| Compound | Symmetry | Case | Method | Remark | Result |
|---|---|---|---|---|---|
| unsupported ZnO(110) film (NaCl structure, Fm-3m, 9 cation layers) | - | bare | r²SCAN+rVV10 | this method missed its lab check | Δd_1,2/d_bulk (cation layers counted from the surface, average of both surfaces) -14.2 %; Δd_2,3/d_bulk (cation layers counted from the surface, average of both surfaces) 8.5 %; Δd_3,4/d_bulk (cation layers counted from the surface, average of both surfaces) -3.0 %; Δd_4,5/d_bulk (cation layers counted from the surface, average of both surfaces) 1.0 % |
| interstitial H in a stack of amorphous Al2O3 between Mo(110) electrodes with 6.2 more O per nm² | - | 5.0 Å from the electrode's outer plane at interface 1, in the amorphous Al2O3, 8.9×10¹³ per cm² | r2SCAN | one site in one model; only one void was searched; not checked against measurements | formation energy at the Fermi energy of the electrode, using the H2 molecule as the chemical potential reference 0.59 eV |
| hydroxylated m-HfO2(-111) with terminal and bridging OH coverages of 2.3 and 2.3 nm⁻² | - | surface Hf atom (bonded to 6 O, and to F of the adsorbate; 1.7 Å below the adsorbate-free surface's top heavy atom; Hf-O 1.96 to 2.56 Å, Hf-adsorbate F 2.33 Å) beside reacted NF3 (split into FN (on O) and 2 × F (on Hf)), coverage 0.76 per nm² | r²SCAN on r²SCAN+rVV10 geometries | other products may be lower | ground-state partial charge on Hf from Bader analysis 2.65 e; q_Bader(Hf) with the core hole (hole charge included) 2.80 e |
| the reaction C2H5* + O* → CH3CH* + OH* on Ru(10-15) | - | - | r²SCAN+rVV10//rev-vdW-DF2 | not checked against measurements | energy of reaction with all species adsorbed separately 0.20 eV |
| gaseous AlH2(CH3O) | - | 10 Pa in 100 Pa of N2 | unimolecular rate theory on ωB97M(2)//PBE0-D3(BJ) | the same calculation in ωB97M-V missed its lab check on main-group rates | log10 of the summed rate of all one-step unimolecular decomposition pathways in s⁻¹ at 100 °C -14.5; log10 of the summed rate of all one-step unimolecular decomposition pathways in s⁻¹ at 200 °C -8.3; log10 of the summed rate of all one-step unimolecular decomposition pathways in s⁻¹ at 300 °C -4.5; log10 of the summed rate of all one-step unimolecular decomposition pathways in s⁻¹ at 400 °C -1.9; onset temperature of one-step unimolecular decomposition, criterion k_tot = 0.01 s⁻¹ 395 °C |
| bare molybdenum(110) | - | reaction Mo(CO)6 → Mo(CO)5* + CO* at a full inhibitor layer of pivalic acid (bound by tBuCOOH → C5H9O* + O* + ½ H2; 2.6 per nm²), less one molecule per cell,, 1.54 nm² cell | r²SCAN+rVV10 | not checked against measurements | E_TS relative to the separated reactants -3.10 eV; increase in TS energy caused by the inhibitor, relative to the uninhibited surface, each at its best site 2.21 eV; reaction energy to the adsorbed products, relative to the separated reactants -4.02 eV |
| KTaO3 in its perovskite form | - | stress-free, space group Pm-3m, pseudocubic axes a ≤ b ≤ c | r²SCAN+rVV10 | not checked against measurements | average cation–anion–cation bond angle between linked octahedra 180.0 degrees |
| silicon (100) surface in the 2×1 reconstruction with one fluorine atom bonded to each dimer atom | - | O atom (bonded to 2 Si of the surface) of reacted N2O (split into N2 (with no bond to the surface) and O (on Si)), coverage 0.85 per nm² | HSE06 ΔSCF on r²SCAN+rVV10 geometries | other products may be lower | binding energy E_b of the oxygen 1s level with respect to the vacuum level of the surface without adsorbates (calibrated to one measured line) 537.86 eV |
| the gas-phase dissociative ionization e⁻ + SiOF2 → SiF2 + O⁺ + 2 e⁻ | - | - | B2GP-PLYP-D3(BJ)//ωB97X-D3(BJ) | not checked against measurements | thermochemical reaction threshold ΔE(0 K) 18.88 eV |
| the Σ3 (331)/(5 5 11)[1-10] asymmetric tilt grain boundary in fcc Rh | - | - | LAK + Landauer transport | the same calculation in r2SCAN missed its lab check | specific resistance 0.184 fΩ m²; mean probability of electron backscattering into the (331) grain for incidence from that grain 29.4 %; mean probability of electron backscattering into the (5 5 11) grain for incidence from that grain 30.5 %; areal Landauer conductance 1.632 ×10¹⁵ S/m² |
| GaN, layered hexagonal, buckling suppressed by constraint, cation-site dopants Sr (8.33%) and Sn (8.33%) | - | stress-free, one quasi-random Ga40Sr4Sn4N48 cell | r²SCAN+rVV10 | not checked against measurements | energy referenced to the wurtzite polymorph 423.2 meV per formula unit |
| gas-phase EI fragmentation pathway AlCl(NiPr2) + e⁻ → Al(NiPr2) + Cl⁺ + 2e⁻ | - | - | ωB97M-V//ωB97X-D3(BJ) | not checked against measurements | thermochemical reaction threshold ΔE(0 K) 16.17 eV |
| Co2B (dicobalt boride) | I4/mcm, #140 | - | rev-vdW-DF2 | not checked against measurements | Δ_fG at T = 200 °C within the harmonic approximation -0.261 eV per atom; Δ_fG at T = 300 °C within the harmonic approximation -0.263 eV per atom; Δ_fG at T = 400 °C within the harmonic approximation -0.266 eV per atom |
| gas-phase dissociative electron attachment e⁻ + YMe → Y + CH3⁻ | - | - | CCSD(T)//ωB97X-D3(BJ) | not checked against measurements; an atom's spin-orbit lowering may be too small | thermochemical reaction threshold ΔE(0 K) 2.82 eV |
| SiC | P63mc | basal 90° Shockley partial, 4H polytype, Burgers vector 1/3⟨1-100⟩, line along ⟨11-20⟩, glide plane (0001), core structure: glide set, with the single-period reconstruction, dipole array with cores 19 Å apart | r2SCAN | not checked against measurements | smallest bond angle in the carbon-core dislocation structure 96 degrees; maximum bond angle at the C core 134 degrees; (ΔV/V_bulk)_min of the atomic Voronoi cells at the C core -7.6 %; max. ΔV/V_bulk of the atomic Voronoi cells at the C core 6.3 % |
| the gas-phase dissociation TaBr5⁻ → TaBr4 + Br⁻ | - | - | ωB97M-V//ωB97X-D3(BJ) | not checked against measurements | ΔE of dissociation at 0 K 2.38 eV |
| low-density non-crystalline InGaZnO4 (mass density 4.75 g/cm³) | - | O atom (bonded to 2 In, 1 Ga and 1 Zn; 2.41 Å from the defect) at an O vacancy (charge 0; the missing O was bonded to 2 In, 1 Ga and 1 Zn; nearest metals Ga at 2.0 Å, Zn at 2.5 Å, In at 2.6 Å, In at 2.9 Å and Zn at 3.3 Å) | r2SCAN | such values missed their lab check; a learned potential made the glass | C_Q(¹⁷O) -3.19 MHz; electric-field-gradient (EFG) asymmetry η 0.58 |
| O-vacancy defect near the interface of an amorphous SiO2 film on amorphous InGaZnO4 (model #2) | - | 0.5 Å into the amorphous InGaZnO4 from interface 2, at a site bonded to 2 In + 1 Si | HSE06 | one site in one model | net spin moment of the cell at charge +1 1 μB; smallest Si-In spacing across the vacancy for defect charge +1 3.84 angstrom; largest Hirshfeld atomic magnetic moment, on Si, in charge state +1 0.57 μB |
| amorphous SiO2 with 4.1 OH per nm² | - | WF6 adsorbed on a full inhibitor layer of (dimethylamino)trimethylsilane (bound by SiMe3(NMe2) + H* → SiC3H9* + C2H7N; 2.8 per nm²), less one molecule per cell,, 1.45 nm² cell | transition-state theory on HSE06-D3(BJ)//r²SCAN+rVV10 | not checked against measurements; one patch of a glass that a learned potential made; the slab has a lower form; with estimated vibrations | log10 k_des (k_des in s⁻¹) for desorption of the intact molecule at 250 °C 12.4; log10 k_des (k_des in s⁻¹) for desorption of the intact molecule at 400 °C 13.1 |
| C adlayer on γ-TiAl (110), Al termination | - | 1.37 nm² cell | rev-vdW-DF2 | not checked against measurements; the surface itself rearranges; at best metastable in rev-vdW-DF2; lies above a mixture of thinner and denser layers in rev-vdW-DF2 | mean formation energy per adsorbate at 8.8 per nm², against CH4(g) and H2(g) 1.34 eV |
| gaseous MoH2Cl2 | - | name: dichlorodihydridomolybdenum | ωB97M-V//ωB97X-D3(BJ) | - | Mo 4d contribution to the orbital from which the electron is removed in vertical ionisation 71 %; Cl 3p contribution to the orbital from which the electron is removed in vertical ionisation 26 %; root-mean-square orbital radius r_rms of the electron removed by vertical ionization 1.5 angstrom |
| In-Ga-O in the amorphous phase (In:Ga at. ratio 1:5) | - | Ga atom (bonded to 5 O; 3.10 Å from the defect) at interstitial H (charge -1; as H on metal; nearest metals Ga at 1.7 Å, In at 2.3 Å, Ga at 2.5 Å, In at 2.8 Å and In at 3.1 Å) | LAK on r²SCAN geometries | such values missed their lab check; a learned potential made the glass; usually not the lowest form at this charge | ⁷¹Ga QCC (C_Q) 11.1 MHz |
| gaseous P(SiMe3)3 | - | - | PBE0-D3(BJ) | - | P-Si internuclear separation (center-ligand) 2.252 angstrom; IAO atomic charge at the P centre -0.45 e; Q_Bader of the central P -1.80 e |
| baddeleyite (zirconia) | - | vacancy-H pair (Vac_O–H_i), charge -2, spin 1/2, on the O site with 4 Zr at a mean 2.21 Å, about C1 symmetry, nucleus: Zr with 6 O at 2.08 to 2.27 Å, 3.44 Å from the atom with the most spin | DD-PBE0 on HSE06 geometries | hardly checked against measurements for such a metal; much of the isotropic part may be the PAW potential's error; the isotropic part is numerically unsure by about 3 MHz; the orbital term is left out, and may be large; the isotropic part lacks core polarization | ⁹¹Zr isotropic hyperfine coupling constant -21.6 MHz |